First-principles data

rev-vdW-DF2 run on Co(CH3CH(CH2)NC(CH3)NCH(CH3)CH3) adspecies on (0001)-oriented Co finished: shortest bond from adsorbate Co to surface Co = 2.23 Å, shortest bond from adsorbate C to surface Co = 2.07 Å, shortest bond from adsorbate H to surface Co = 1.80 Å, shortest bond from adsorbate N to surface Co = 2.03 Å, C-H bond length within the adsorbate = 1.15 Å, longest C-C bond length within the adsorbate = 1.54 Å